First-principles data

SrCo2Ga2(100) surface [I4/mmm, no. 139], 6.2 Å film | LDA | net moment: 0.29 μB per atom
MgZr3Co2 [P4/mmm, no. 123] | HSE06 | net moment: 0.47 μB per atom